amorphous Ga2O3 (a-Ga2O3), Ga atom (bonded to 4 O at 1.84 to 1.87 Å) (the lower in coupling of 2 such), pristine, quenched model 5 by HSE06 on r2SCAN geometries (remark: such values missed their lab check; a learned potential made the glass) => quadrupole coupling C_Q of ⁷¹Ga -13.7 MHz